α-cristobalite SiO₂(101) with a single-silanol density of 4.9 nm⁻², reaction O-SiMe2(NMe2)* + O → O-SiOMe(NMe2)* + Me (ligand's substitution by a radical; following O-H* + SiMe2(NMe2)2 → O-SiMe2(NMe2)* + HNMe2; the grafted Si is bonded to one O of the surface), 1.63 nm² surface cell by rev-vdW-DF2//r2SCAN+rVV10 (remark: not checked against measurements) -> reaction energy (from the separated reactants to the separated products) -2.28 eV